First-principles data

Compound & Symmetry & Method & Result \\
\hline
VNa3OS3 & #36 & r2SCAN & elastic constant (C44) 12.4 GPa; elastic constant (C55) 15.0 GPa; elastic constant (C66) 9.0 GPa \\
V6Fe4Mg3O24 & #2 & r2SCAN+U & elastic constant (C11) 219 GPa; elastic constant (C12) 67.8 GPa; elastic constant (C13) 68.6 GPa; elastic constant (C22) 158 GPa; elastic constant (C23) 61.3 GPa; elastic constant (C33) 135 GPa \\